r2SCAN gives HoAl3 (Pm-3m) a plasma frequency of 6.17 eV, a rms Fermi velocity of 10.2 ×10⁵ m/s and a resistivity times mean free path of 14.0 ×10⁻¹⁶ Ω m².